Simulation summary

NASICON-type RbZr2(AsO4)3 | HSE06 | electronic permittivity: 2.88 | refractive index: 1.70 | birefringence: 0.026 | reflectance below the gap: 0.067 | electronic polarisability: 27.3 Å³ per formula unit
trigonal TlAl(SO4)2 (#164) | r²SCAN (remark: has imaginary modes) | electronic permittivity: 2.57 | refractive index: 1.60 | birefringence: 0.005 | reflectance below the gap: 0.054 | electronic polarisability: 14.2 Å³ per formula unit | highest polar longitudinal frequency: 1293 cm-1
double perovskite Ba2DySbO6 | HSE06 | electronic permittivity: 3.82 | refractive index: 1.95 | birefringence: 0.000 | reflectance below the gap: 0.104 | electronic polarisability: 17.4 Å³ per formula unit
Ba3Fe2RhO9 (P-3m1) | r²SCAN+U and HSE06 | electronic permittivity: 7.59 | ionic permittivity: 42.4 | refractive index: 2.75 | birefringence: 0.094 | reflectance below the gap: 0.218 | electronic polarisability: 32.1 Å³ per formula unit
cubic ZnCo2O4 (#227) | HSE06 | electronic permittivity: 5.26 | refractive index: 2.29 | birefringence: 0.000 | reflectance below the gap: 0.154 | electronic polarisability: 9.20 Å³ per formula unit
orthorhombic CsFe2S3 (#63) | r²SCAN+rVV10 and HSE06 | electronic permittivity: 5.27 | ionic permittivity: 2.29 | refractive index: 2.30 | birefringence: 0.619 | reflectance below the gap: 0.155 | electronic polarisability: 20.9 Å³ per formula unit
orthorhombic Ag2ZnAlF7 (#74) | HSE06 | electronic permittivity: 2.38 | refractive index: 1.54 | birefringence: 0.006 | reflectance below the gap: 0.045 | electronic polarisability: 10.4 Å³ per formula unit
rhombohedral La4Ti3O12 (#148) | HSE06 | electronic permittivity: 5.05 | refractive index: 2.25 | birefringence: 0.136 | reflectance below the gap: 0.148 | electronic polarisability: 32.1 Å³ per formula unit
hexagonal Na3Ca3AlP4 (#186) | r²SCAN | electronic permittivity: 6.35 | ionic permittivity: 7.34 | refractive index: 2.52 | birefringence: 0.093 | reflectance below the gap: 0.186 | electronic polarisability: 39.0 Å³ per formula unit
monoclinic Sr2SiSe4 (#11) | r²SCAN and r²SCAN+rVV10 (remark: has imaginary modes) | electronic permittivity: 5.13 | refractive index: 2.27 | birefringence: 0.027 | reflectance below the gap: 0.150 | electronic polarisability: 26.6 Å³ per formula unit | highest polar longitudinal frequency: 459 cm-1
CuPdF5 (Immm) | PBEsol+U (remark: has imaginary modes) | electronic permittivity: 4.08 | refractive index: 2.02 | birefringence: 0.518 | reflectance below the gap: 0.114 | electronic polarisability: 11.4 Å³ per formula unit | highest polar longitudinal frequency: 784 cm-1
tetragonal KAg2AsO4 (#121) | HSE06 | electronic permittivity: 3.40 | refractive index: 1.84 | birefringence: 0.051 | reflectance below the gap: 0.088 | electronic polarisability: 13.0 Å³ per formula unit
TiMnCoSi (F-43m) | HSE06 | electronic permittivity: 20.4 | refractive index: 4.51 | birefringence: 0.000 | reflectance below the gap: 0.406 | electronic polarisability: 9.46 Å³ per formula unit
Zn2SiO4 phase II | HSE06 | electronic permittivity: 3.05 | refractive index: 1.75 | birefringence: 0.020 | reflectance below the gap: 0.074 | electronic polarisability: 7.67 Å³ per formula unit; vs expt.: Zn2SiO4 (rhombohedral, R-3): size of the birefringence 0.02; Zn2SiO4 (willemite, R-3): refractive index 1.69 (at 589 nm, single value listed)
rhombohedral Cs2LiScCl6 (#166) | r²SCAN and r²SCAN+rVV10 | electronic permittivity: 2.97 | ionic permittivity: 4.73 | refractive index: 1.72 | birefringence: 0.007 | reflectance below the gap: 0.071 | electronic polarisability: 25.4 Å³ per formula unit
monoclinic GaVO4 (#12) | HSE06 | electronic permittivity: 4.61 | refractive index: 2.15 | birefringence: 0.272 | reflectance below the gap: 0.133 | electronic polarisability: 8.85 Å³ per formula unit
monoclinic Ca2FeAl2Si3O12(OH) (#11) | r²SCAN+U and HSE06 | electronic permittivity: 3.06 | ionic permittivity: 11.7 | refractive index: 1.75 | birefringence: 0.032 | reflectance below the gap: 0.074 | electronic polarisability: 22.4 Å³ per formula unit; vs expt.: refractive index 1.755 (epidote, at 589 nm, middle principal value), size of the birefringence 0.045 (epidote)
orthorhombic Rb2SnO2 (#19) | r²SCAN | electronic permittivity: 3.54 | ionic permittivity: 5.11 | refractive index: 1.88 | birefringence: 0.034 | reflectance below the gap: 0.094 | electronic polarisability: 13.4 Å³ per formula unit
monoclinic TlAlF4 (#15) | r²SCAN | electronic permittivity: 2.77 | refractive index: 1.66 | birefringence: 0.110 | reflectance below the gap: 0.062 | electronic polarisability: 7.23 Å³ per formula unit | highest polar longitudinal frequency: 767 cm-1
antifluorite Na2Se | HSE06 | electronic permittivity: 3.52 | refractive index: 1.88 | birefringence: 0.000 | reflectance below the gap: 0.093 | electronic polarisability: 8.38 Å³ per formula unit
rhombohedral Ca4PtO6 (#167) | r²SCAN | electronic permittivity: 4.33 | ionic permittivity: 10.8 | refractive index: 2.08 | birefringence: 0.068 | reflectance below the gap: 0.123 | electronic polarisability: 17.6 Å³ per formula unit
orthorhombic NaLiY2F8 (#63) | HSE06 | electronic permittivity: 2.14 | refractive index: 1.46 | birefringence: 0.003 | reflectance below the gap: 0.035 | electronic polarisability: 9.97 Å³ per formula unit
monoclinic CaAl2O4 (#11) | r²SCAN | electronic permittivity: 3.08 | ionic permittivity: 6.77 | refractive index: 1.76 | birefringence: 0.020 | reflectance below the gap: 0.075 | electronic polarisability: 7.07 Å³ per formula unit; vs expt.: CaAl2O4 (P21/c): refractive index 1.643 (at 589 nm, single value), size of the birefringence 0.02 (single crystal, at 589 nm)
cubic CsK2Sb | HSE06 | electronic permittivity: 6.11 | refractive index: 2.47 | birefringence: 0.000 | reflectance below the gap: 0.180 | electronic polarisability: 23.5 Å³ per formula unit; vs expt.: refractive index 3.21 (at 532 nm)
tetragonal Sr2RuNbO6 (#87) | HSE06 | electronic permittivity: 5.62 | refractive index: 2.37 | birefringence: 0.010 | reflectance below the gap: 0.165 | electronic polarisability: 18.2 Å³ per formula unit
orthorhombic Fe4O3F5 (#63) | HSE06 | electronic permittivity: 4.20 | refractive index: 2.05 | birefringence: 0.513 | reflectance below the gap: 0.118 | electronic polarisability: 16.6 Å³ per formula unit
tetragonal MgCdS2 (#115) | HSE06 | electronic permittivity: 4.39 | refractive index: 2.10 | birefringence: 0.007 | reflectance below the gap: 0.125 | electronic polarisability: 12.1 Å³ per formula unit
monoclinic YNiF5 (#15) | r²SCAN+U and HSE06 | electronic permittivity: 2.18 | ionic permittivity: 4.19 | refractive index: 1.48 | birefringence: 0.022 | reflectance below the gap: 0.037 | electronic polarisability: 6.73 Å³ per formula unit
orthorhombic SrAg2SnSe4 (#23) | r²SCAN and r²SCAN+rVV10 | electronic permittivity: 7.63 | ionic permittivity: 6.89 | refractive index: 2.76 | birefringence: 0.398 | reflectance below the gap: 0.219 | electronic polarisability: 34.8 Å³ per formula unit
hexagonal WTe2 (#187) | r²SCAN and r²SCAN+rVV10 | electronic permittivity: 13.5 | ionic permittivity: 0.64 | refractive index: 3.68 | birefringence: 1.536 | reflectance below the gap: 0.328 | electronic polarisability: 15.4 Å³ per formula unit
orthorhombic K2LaCl5 (#62) | HSE06 | electronic permittivity: 2.83 | refractive index: 1.68 | birefringence: 0.023 | reflectance below the gap: 0.065 | electronic polarisability: 19.8 Å³ per formula unit
tetragonal BaAg2F8 (#82) | r²SCAN | electronic permittivity: 2.84 | ionic permittivity: 3.60 | refractive index: 1.68 | birefringence: 0.179 | reflectance below the gap: 0.065 | electronic polarisability: 15.5 Å³ per formula unit